Calculated properties

an O vacancy near the interface of amorphous HfO2 on amorphous Al2O3, 3.0 Å into the amorphous Al2O3 from interface 1, at a site bonded to 3 Al | HISS (remark: one site in one model; a metastable level in HSE06; not converged with the cell's size; the same calculation in HSE06 missed its lab check) | E(+1/0) − E_V, with E_V of amorphous HfO2 4.72 eV
V_O + 2 H near the a-HfO2/a-SiO2 interface, 2.7 Å into the a-HfO2 from interface 1 | TASK (remark: one site in one model; a metastable level in HSE06; the passivant doesn't stay bonded at the defect; the same calculation in HSE06 missed its lab check) | E(+4/+3) − E_V, with E_V of amorphous HfO2 3.42 eV